Computed values

PtGeSe (space group Pca21) was studied in HSEsol, where its calculated band gap Eg equals 1.00 eV.

monoclinic Cs2NaVO4 (space group #11) was studied in HSE06, where its calculated band gap Eg equals 5.58 eV.

Within r2SCANh, orthorhombic CdAsP (space group #24) is found to have a calculated band gap Eg of 1.29 eV.

CsBa2Al2F11 (space group I4/mmm) was studied in HSE06, where its calculated band gap Eg equals 9.48 eV.

Within r2SCAN, Ra6Ca7H26 (space group C2/m) is found to have a calculated band gap Eg of 2.82 eV.

Within r2SCAN+rVV10, orthorhombic Lu2Se2S (space group #71) is found to have a calculated band gap Eg of 1.20 eV.

monoclinic Fe6Ge5 (space group #12) was studied in r2SCAN, where its calculated band gap Eg equals 0.00 eV.

Within G0W0 with spin-orbit coupling, orthorhombic Li5InCl8 (space group #65) is found to have a calculated band gap Eg of 6.87 eV.

orthorhombic Gd3GaO6 (space group #36) was studied in HSE06, where its calculated band gap Eg equals 5.26 eV.

rhombohedral MoO3 (space group #160) was studied in HSE06, where its calculated band gap Eg equals 3.39 eV. In experiments on MoO3 (Pnma), the band gap is 2.9 eV.

Within HSE06, monoclinic CrTi2O5 (space group #15) is found to have a calculated band gap Eg of 0.63 eV.

Within r2SCAN+rVV10, Y2SiSe (space group Cmcm) is found to have a calculated band gap Eg of 0.00 eV.